DFT results

formula; space group; system; method; result
orthorhombic PdF₄; Fdd2, No. 43; native F interstitial; HSE06; "(+/0) thermodynamic transition level above the valence band edge 0.64 eV; (+/0) thermodynamic transition level below the conduction band edge 2.34 eV; (0/−) thermodynamic transition level above the valence band edge 2.31 eV; (0/−) thermodynamic transition level below the conduction band edge 0.67 eV"
hexagonal Ga(IO₃)₃; P6₃, No. 173; native O interstitial; HSE06; "(2+/+) thermodynamic transition level above the valence band edge 1.45 eV; (2+/+) thermodynamic transition level below the conduction band edge 3.46 eV; (+/0) thermodynamic transition level above the valence band edge 1.81 eV; (+/0) thermodynamic transition level below the conduction band edge 3.09 eV; (0/2−) thermodynamic transition level above the valence band edge 2.59 eV; (0/2−) thermodynamic transition level below the conduction band edge 2.31 eV"
(110)-oriented orthorhombic In₂AlN₃ surface; Cmc2₁, No. 36; InAlN termination above N, from the bulk band edges; r²SCAN; E_vac − E_VBM 5.67 eV
(001)-oriented tetragonal NiPt₂ surface; I4/mmm, No. 139; Pt termination above Ni; r²SCAN; γ_surf 1.81 J m⁻²